Calculated properties

gas-phase dissociative ionization e⁻ + AsMe2(NHMe) → AsMe(NHMe)⁺ + CH3 + 2 e⁻; PBE0-D3(BJ)//ωB97X-D3(BJ) (remark: not checked against measurements); thermodynamic energy threshold E_thr at 0 K: 9.12 eV
the gas-phase dissociative ionization e⁻ + TeO2(OH)2 → TeO(OH)2 + O⁺ + 2 e⁻; B2GP-PLYP-D3(BJ)//ωB97X-D3(BJ) (remark: not checked against measurements); thermodynamic energy threshold E_thr at 0 K: 15.70 eV
dissociative electron ionisation of an isolated CdS molecule into Cd⁺, neutral S and 2 outgoing electrons; ωB97M-V//ωB97X-D3(BJ) (remark: not checked against measurements); thermodynamic energy threshold E_thr at 0 K: 9.85 eV
dissociative electron capture by Pd(OH) in the gas phase to form Pd⁻ and OH; CCSD(T)//ωB97X-D3(BJ) (remark: not checked against measurements); thermodynamic energy threshold E_thr at 0 K: 1.79 eV